DFT results

formula & space group & experiment & functional & density [g/cm³] & energy above competing phases [meV/atom] \\
\hline
thallium bismuth telluride & R-3m & density 8.06 g/cm³ (rhombohedral, experimental density) & rev-vdW-DF2 & 7.89 & -35 \\